[r2SCAN meta-GGA] hafnium dioxide (space group Pca2_1, no. 29), Sc(Hf)-H(i) pair, q = -2, point group C1: mean distance from H to 2 Hf neighbours (for the defect's H) = 1.964 Å, net spin moment = 0 μB
[r2SCAN meta-GGA] Cd-substituted Si (Fd-3m, dopant site fraction 3.12%, dopant density 1.5×10²¹ cm⁻³), regularly spaced neutral dopants, constrained to the pristine r2SCAN cell: mean linear lattice strain if the cell were freed = 0.481 %, linear lattice strain per dopant density = 3.11 Å³
[harmonic transition-state theory on rev-vdW-DF2] reaction Ru(C2H5)(Cp)* → Ru(Cp)* + C2H5* on Ru(10-11) (remark: this method missed its lab check on barriers; an adsorbate's ring lies on the surface, and has nearly left its metal; the barrier may be too low, as DFT didn't follow the whole path; the barrier may be far too high, as the path may not begin at the reactant's lowest pose): log10 of the forward rate constant in s⁻¹ (200 °C) = 6.6, log10 of the forward rate constant in s⁻¹ (300 °C) = 7.6, log10 of the forward rate constant in s⁻¹ (400 °C) = 8.3
[r2SCAN+rVV10//rev-vdW-DF2] reaction AlCpCl2* → AlCl2* + (Cp)* on Al/Cu-terminated θ-CuAl2(101) (remark: the same calculation in rev-vdW-DF2 missed its lab check): activation barrier from the adsorbed reactant = 0.46 eV, energy of the transition state relative to the gas-phase reactant = -1.34 eV
[r2SCAN on HSE06 geometries] w-aluminium nitride, vanadium-for-Al substitution, charge -1, spin 3/2, about C1 symmetry, nucleus: Al with 4 N at 1.83 to 1.91 Å, 3.12 Å from the atom with the most spin (remark: the isotropic part lacks core polarization): isotropic ²⁷Al hyperfine coupling a = 9.07 MHz, axial ²⁷Al hyperfine coupling b (A∥ = a + 2b) = 0.54 MHz
[PBEsol on r2SCAN geometries] gold dialuminide (space group Fm-3m, no. 225), vacancy-mediated Cd diffusion, replacing aluminum, with an aluminum-site vacancy as its partner (remark: not checked against measurements; activation energies built on it missed their lab check): migration barrier (in all three dimensions) = 0.97 eV, top of the highest hop in which the guest moves (above the lowest guest-vacancy pair) = 0.66 eV
[binary-encounter-Bethe (BEB) theory on G0W0 levels//ωB97X-D3(BJ)] gaseous CF3CHFCHF2, name: 1,1,1,2,3,3-hexafluoropropane (remark: not checked against measurements): electron energy at the peak of the ionization cross section = 115 eV
[ωB97X-D3(BJ)] intermediate in the gas-phase ligand-exchange reaction NiCl2 + In(CH3)3 → Ni(CH3)Cl + In(CH3)2Cl, triplet state, old and new bonds both present: entropy at 298 K and 1 bar relative to the separated reactants = -158.6 J/(mol K), total Hirshfeld charge on the first reactant's atoms = -0.18 e, net spin population on the first reactant's atoms = 1.86